DFT results

When Nb substituting for one Si atom at a depth of 0.5 Å in Si-terminated tetragonal MoSi2(112) (Nb displaced from the lattice site after relaxation) is calculated with rev-vdW-DF2, the height of Nb above the clean surface's top atoms is 0.30 Å, the displacement of Nb from the lattice site is 1.21 Å, the distance from Nb to the nearest Si is 2.54 Å, the distance from Nb to the nearest Mo is 2.70 Å, the Bader charge of Nb is 0.74 e and the largest displacement of a host atom is 0.94 Å.